AgTaSe3 [Cmcm] by BLYP -> density of states within about 0.2 eV of the Fermi energy 0.059 states/eV per atom
Hf$_{4}$O [Pm-3m, No. 221] by DFT (LDA) -> density of states within about 0.2 eV of the Fermi energy 0.668 states/eV per atom
ZnLaSi$_{3}$ [I-4m2, No. 119] by DFT (r2SCAN) -> density of states within about 0.2 eV of the Fermi energy 0.430 states/eV per atom, isotropically averaged Drude plasma energy 5.121 eV, unscreened plasma energy in the basal plane 5.620 eV, unscreened plasma frequency along c 3.936 eV, orientation-averaged ρλ product 13.65 10⁻¹⁶ Ω m², in-plane ρ$_{0}$ × λ (⊥ c) 12.56 10⁻¹⁶ Ω m²
Mn$_{2}$NbTa [P4/mmm, No. 123] by BEEF-vdW -> density of states within about 0.2 eV of the Fermi energy 0.308 states/eV per atom, avg. Fermi velocity v$_{F}$ 4.668 10⁵ m/s, G$_{H}$ 106.9 GPa, VRH-averaged elastic modulus E 277.5 GPa, C11 447.9 GPa, C12 122.1 GPa
AgSi [Immm, No. 71] by DFT (r2SCAN) -> density of states within about 0.2 eV of the Fermi energy 0.284 states/eV per atom, avg. Fermi velocity v$_{F}$ 6.937 10⁵ m/s
TiV$_{2}$SiC$_{4}$ [P3m1, No. 156] by DFT (PBEsol) -> density of states within about 0.2 eV of the Fermi energy 0.519 states/eV per atom, G$_{H}$ 68.46 GPa, VRH-averaged elastic modulus E 184.6 GPa, C11 321.1 GPa, C12 141.0 GPa, C13 146.8 GPa
L12 Pd$_{3}$Ti by DFT (PBEsol) -> density of states within about 0.2 eV of the Fermi energy 0.557 states/eV per atom, avg. Fermi velocity v$_{F}$ 2.074 10⁵ m/s
AgPdAu6 [I4/mmm] by DFT (LDA) (remark: doubtful) -> density of states within about 0.2 eV of the Fermi energy 0.337 states/eV per atom
ZnCoBa$_{2}$N [P4/mmm, No. 123] by DFT (LDA) -> density of states within about 0.2 eV of the Fermi energy 0.510 states/eV per atom
CdAuNi$_{2}$ [P4/mmm, No. 123], -0.5% uniaxial deformation along [100] by WC -> density of states within about 0.2 eV of the Fermi energy 1.053 states/eV per atom, avg. Fermi velocity v$_{F}$ 2.744 10⁵ m/s
CrNb$_{2}$Ti [P4/mmm, No. 123] by hybrid DFT (HSE06) -> density of states within about 0.2 eV of the Fermi energy 0.883 states/eV per atom, avg. Fermi velocity v$_{F}$ 4.486 10⁵ m/s
Mo$_{3}$Nb$_{5}$ [Cmmm, No. 65], keeping the V$_{5}$Mo$_{3}$ lattice by DFT (PBEsol) -> density of states within about 0.2 eV of the Fermi energy 0.587 states/eV per atom
MgNiCo$_{2}$N [P4/mmm, No. 123] by hybrid DFT (HSE06) (remark: doubtful: the cell isn't fully relaxed) -> density of states within about 0.2 eV of the Fermi energy 0.140 states/eV per atom, degree of spin polarisation around E$_{F}$ -47.90 %, maximum local spin moment 1.631 μ_B
CuMgBa [P4/nmm, No. 129] by DFT (r2SCAN) -> density of states within about 0.2 eV of the Fermi energy 0.726 states/eV per atom, isotropically averaged Drude plasma energy 4.061 eV, unscreened plasma energy in the basal plane 4.458 eV, unscreened plasma frequency along c 3.119 eV, orientation-averaged ρλ product 15.82 10⁻¹⁶ Ω m², in-plane ρ$_{0}$ × λ (⊥ c) 13.50 10⁻¹⁶ Ω m²
SnCuTa$_{6}$ [Pm-3, No. 200] by DFT (r2SCAN) (remark: doubtful: the average over energy may be far from the value at the Fermi level itself, and can even change the other way) -> density of states within about 0.2 eV of the Fermi energy 1.274 states/eV per atom
NbTi$_{3}$CN$_{3}$ [Pmm2, No. 25] by DFT (PBEsol) -> density of states within about 0.2 eV of the Fermi energy 0.381 states/eV per atom, G$_{H}$ 198.3 GPa, VRH-averaged elastic modulus E 487.7 GPa, VRH Poisson's ratio 0.230, speed of sound (longitudinal, polycrystalline) 9.566 km/s, S-wave velocity of the polycrystalline material 5.668 km/s
IrTi$_{2}$Mg [Fm-3m, No. 225] by DFT (r2SCAN) -> density of states within about 0.2 eV of the Fermi energy 0.911 states/eV per atom, avg. Fermi velocity v$_{F}$ 2.251 10⁵ m/s, isotropically averaged Drude plasma energy 3.048 eV, orientation-averaged ρλ product 14.20 10⁻¹⁶ Ω m²
Hf$_{2}$Se [P6$_{3}$/mmc, No. 194] by WC -> density of states within about 0.2 eV of the Fermi energy 0.395 states/eV per atom
PbGe$_{2}$ [Imm2, No. 44], keeping the SnGe$_{2}$ lattice by optB88-vdW -> density of states within about 0.2 eV of the Fermi energy 0.144 states/eV per atom
Zr3Te [Pm-3m] by DFT (LDA) -> density of states within about 0.2 eV of the Fermi energy 1.177 states/eV per atom
Nb$_{2}$TaSiC$_{4}$ [P3m1, No. 156] by DFT (PBEsol) -> density of states within about 0.2 eV of the Fermi energy 0.482 states/eV per atom, G$_{H}$ 70.18 GPa, VRH-averaged elastic modulus E 189.3 GPa, C11 321.5 GPa, C12 134.4 GPa, C13 149.8 GPa
WTiC [P31m, No. 157] by optPBE-vdW -> density of states within about 0.2 eV of the Fermi energy 0.513 states/eV per atom
AlPtRuMo$_{5}$ [Pmm2, No. 25] by DFT (r2SCAN) -> density of states within about 0.2 eV of the Fermi energy 0.589 states/eV per atom
ZnCo$_{2}$Ge$_{2}$ [P-3m1, No. 164], keeping the Co$_{2}$SiGe$_{2}$ lattice by DFT (PBEsol) -> density of states within about 0.2 eV of the Fermi energy 0.567 states/eV per atom
CoSi [C2/m], on the lattice of PtSi by DFT (r2SCAN) -> density of states within about 0.2 eV of the Fermi energy 0.738 states/eV per atom, avg. Fermi velocity v$_{F}$ 3.693 10⁵ m/s
SnOs$_{2}$MnSc$_{2}$ [P-3m1, No. 164] by DFT (r2SCAN) -> density of states within about 0.2 eV of the Fermi energy 0.280 states/eV per atom, degree of spin polarisation around E$_{F}$ 18.03 %, maximum local spin moment 3.832 μ_B
AlRu$_{2}$Sc$_{3}$ [P4/mmm, No. 123] by rSCAN -> density of states within about 0.2 eV of the Fermi energy 0.481 states/eV per atom
Mg4AgAl [I422] by DFT (r2SCAN) -> density of states within about 0.2 eV of the Fermi energy 0.377 states/eV per atom, isotropically averaged Drude plasma energy 6.274 eV, unscreened plasma energy in the basal plane 6.386 eV, unscreened plasma frequency along c 6.043 eV, orientation-averaged ρλ product 12.26 10⁻¹⁶ Ω m², in-plane ρ$_{0}$ × λ (⊥ c) 11.56 10⁻¹⁶ Ω m²
Al5N2AsSb2 [R3m] by optB88-vdW -> density of states within about 0.2 eV of the Fermi energy 0.241 states/eV per atom
Heusler SnPd$_{2}$Y, at 2.5 GPa by DFT (PBEsol) -> density of states within about 0.2 eV of the Fermi energy 0.510 states/eV per atom, avg. Fermi velocity v$_{F}$ 5.091 10⁵ m/s, isotropically averaged Drude plasma energy 4.383 eV, orientation-averaged ρλ product 14.38 10⁻¹⁶ Ω m²
W2TiSe4Te2 [P3m1] by hybrid DFT (HSE06) -> density of states within about 0.2 eV of the Fermi energy 0.194 states/eV per atom
AuBa$_{2}$ [P-3m1, No. 164], strained +1.5% in shear between [11-20] and [0001] by hybrid DFT (HSE06) -> density of states within about 0.2 eV of the Fermi energy 0.694 states/eV per atom, avg. Fermi velocity v$_{F}$ 4.911 10⁵ m/s, E$_{strained}$ − E$_{unstrained}$ 0.154 meV atom⁻¹, tangential stress 0.063 GPa